DFT results

## Au2SrBa2 (space group P4/mbm)
DFT (r2SCAN) results
formation energy: -0.7 eV per atom

## MnLi2NaH6 (space group R3)
r2SCAN shifted to the HSE06 gap results
RI at 589 nm (polarization ⊥ c): 2.01
real part of the refractive index for E ∥ c at 589 nm: 1.89

## InSe2O5F (space group C2221)
r2SCAN + SOC results
spin-orbit-induced spin splitting in the valence band: 0.00 meV
conduction-band spin splitting Δc: 0.00 meV
k-linear conduction-band spin-splitting coefficient: 0.08 eV Å

## CaCu2Si2 (space group I4/mmm)
DFT (r2SCAN) results
Cu 3d orbital occupancy per atom: 9.7
Cu 3d-band center vs. EF (occupied states): -3.62 eV
Si 3p orbital occupancy per atom: 3.5
Si 3p-band center vs. EF (occupied states): -3.17 eV

## PdFr2Cl6 (space group Fm-3m)
r2SCAN+rVV10 shifted to the HSE06 gap results
589 nm absorption coefficient due to k-conserving transitions: 0.00 per μm
maximum theoretical PV efficiency for a 0.5-micrometer-thick absorber (direct absorption only): 5.0 %

## Al3LaCaO7 (space group Cmm2)
DFT (r2SCAN) results
formation energy: -3.4 eV per atom

## SnKBr2F (space group P21/m)
r2SCAN + SOC results
spin-orbit-induced spin splitting in the valence band: 0.00 meV
valence-band spin-splitting coefficient α: 0.00 eV Å
conduction-band spin splitting Δc: 0.00 meV
k-linear conduction-band spin-splitting coefficient: 0.00 eV Å

## PaTeClO6 (space group Imma)
DFT (r2SCAN) results
hole effective mass along the a axis: 1.7 m0
effective mass of holes in the c direction: 33 m0